[DFT (r2SCAN)] C DB with three Si nearest neighbours near the interface of SiO2/4H-SiC, polar faces, 0.8 Å into the 4H-SiC from interface 2, the C face, (000-1), of 4H-SiC against SiO2, total charge -1, reaction: C-H + H in a bond of the channel → bare C + H2 (remark: one path at one site in one model; the bonds that change differ from those named; an end point may not be fully relaxed; a higher saddle may be missing; more than one step, with one saddle converged; the path dips below its end; the reactants have a lower arrangement; only H's modes are counted, with one too many at the saddle; the same calculation in HSE06 missed its lab check): zero-point energy of the transition state minus that of the reactant state, with hydrogen = 0.010 eV, ZPE correction to the forward barrier (D) = 0.007 eV, ΔZPE of the reverse barrier with hydrogen = 0.259 eV, ZPE correction to the reverse activation energy (D) = 0.183 eV, ΔZPE of reaction for H = -0.249 eV, reaction-energy shift from zero-point motion for ²H = -0.176 eV
[DFT (r2SCAN)] three-coordinated Si dangling-bond site (all three neighbours Si) near the interface of HfO2/SiO2 on a Si(001) substrate, 0.4 Å into the Si from interface 1, the upper (001) face of Si against SiO2, total charge +1, reaction: Si-H → bare Si + H in a nearby bond (remark: one path at one site in one model; the products have a lower arrangement; only H's modes are counted; the same calculation in HSE06 missed its lab check): zero-point energy of the transition state minus that of the reactant state, with hydrogen = -0.065 eV, ZPE correction to the forward barrier (D) = -0.046 eV, ΔZPE of the reverse barrier with hydrogen = -0.076 eV, ZPE correction to the reverse activation energy (D) = -0.053 eV, ΔZPE of reaction for H = 0.011 eV, reaction-energy shift from zero-point motion for ²H = 0.008 eV
[DFT (r2SCAN)] oxygen vacancy near the interface between Al2O3 and Ga-terminated GaAs(001), 2.5 Å into the amorphous Al2O3 from interface 1, the upper cation-terminated (001) face of GaAs against Al2O3, total charge +1, reaction: H in the O vacancy → the vacancy + H on a nearby anion (remark: one path at one site in one model; may include a change elsewhere in the stack; only H's modes are counted; not checked against measurements): zero-point energy of the transition state minus that of the reactant state, with hydrogen = -0.076 eV, ZPE correction to the forward barrier (D) = -0.054 eV, ΔZPE of the reverse barrier with hydrogen = -0.123 eV, ZPE correction to the reverse activation energy (D) = -0.087 eV, ΔZPE of reaction for H = 0.047 eV, reaction-energy shift from zero-point motion for ²H = 0.033 eV
[DFT (r2SCAN)] Si dangling bond (backed by two Si and one O) near the interface of SiO2 on Si(001) (model 3), 0.7 Å into the Si from interface 2, total charge +1, reaction: Si-H + H on an anion → bare Si + H2 (remark: one path at one site in one model; the H2 is bound to the site; only H's modes are counted; the same calculation in HSE06 missed its lab check): zero-point energy of the transition state minus that of the reactant state, with hydrogen = -0.100 eV, ZPE correction to the forward barrier (D) = -0.071 eV, ΔZPE of the reverse barrier with hydrogen = -0.013 eV, ZPE correction to the reverse activation energy (D) = -0.009 eV, ΔZPE of reaction for H = -0.087 eV, reaction-energy shift from zero-point motion for ²H = -0.062 eV